Calculations on MgZnSn2O6 (space group R3, no. 146) with BLYP yield an E_form of -1.79 eV per atom.
Calculations on WMoO6 (space group P4mm) with rSCAN (remark: doubtful: it includes the strain energy of another functional's geometry) yield an E_form of -2.19 eV per atom.